Computed values

We ran r2SCAN+rVV10 on C4H17N8O4PS2 [P-1] and found that its effective mass of electrons is 4.20 m0. When Sr2InSnO6 [No. 14] is calculated with r2SCAN, the μ_0M_s is 0.084 T and the spin polarization ratio at the Fermi level is -100 %. We ran r2SCAN on Hf6BSb2 [No. 189] and found that its ΔH_f is -0.57 eV atom⁻¹. We ran r2SCAN+SOC on LiMgGa2Br5 [Cmc21] and found that its spin-orbit-induced spin splitting in the valence band is 20 meV, its valence-band spin-splitting constant is 0.24 eV Å and its conduction-band spin splitting is 20 meV. When La5AgAu4 [No. 123] is calculated with r2SCAN, the EFG V_zz (Ag) is 1.23 ×10²¹ V/m² and the Ag quadrupolar asymmetry parameter η_Q is 0.00. We ran r2SCAN on Ce2NpHfN4 [No. 10] and found that its Hf–N nearest-neighbor distance is 2.25 angstrom, its Np–N nearest-neighbor distance is 2.39 angstrom and its Ce–N nearest-neighbor distance is 2.49 angstrom. When ThCr2Si2 [No. 139] is calculated with r2SCAN, the Th 6d PDOS at E_F (states/eV/Th atom) is 0.22, the Th 5f PDOS at E_F (states/eV/Th atom) is 0.26, the Cr 3d PDOS at E_F (states/eV/Cr atom) is 0.37 and the Si 3p PDOS at E_F (states/eV/Si atom) is 0.13. When beta-berlinite (AlPO4) is calculated with r2SCAN, the EFG V_zz (O) is 10.9 ×10²¹ V/m², the O quadrupolar asymmetry parameter η_Q is 0.05, the size of the O NMR quadrupolar coupling C_Q is 6.73 MHz and the highest nuclear quadrupole resonance frequency of oxygen is 2.02 MHz. When CaPd4Ag8 [I4/mmm] is calculated with r2SCAN, the EFG V_zz (Ca) is 0.56 ×10²¹ V/m², the Ca quadrupolar asymmetry parameter η_Q is 0.00, the size of the Ca NMR quadrupolar coupling C_Q is 0.551 MHz, the highest nuclear quadrupole resonance frequency of calcium is 0.118 MHz, the EFG V_zz (Pd) is -4.71 ×10²¹ V/m² and the Pd quadrupolar asymmetry parameter η_Q is 0.73. When Ca4GeAs [P4/mmm] is calculated with r2SCAN, the average Bader charge of Ca is 1.32 e, the average Bader charge of Ge is -2.87 e and the average Bader charge of As is -2.39 e. We ran r2SCAN+rVV10 shifted to the HSE06 gap on TiTeSe4 [No. 74] and found that its index of refraction for a-polarized light (589 nm) is 3.89, its n (E ∥ b, λ = 589 nm) is 3.81 and its refractive index n in the crystallographic c direction at λ = 589 nm is 2.92. We ran r2SCAN shifted to the HSE06 gap on Li2NpPuN4 [No. 119] and found that its n(0) is 3.22, its high-frequency dielectric constant ε_∞ is 10.4, its 589 nm refractive index is 3.65, its long-wavelength Δn is 0.042, its birefringence (λ = 589 nm) is 0.752 and its direct-transition absorption onset at α = 1 × 10⁴ cm⁻¹ is 1.34 eV.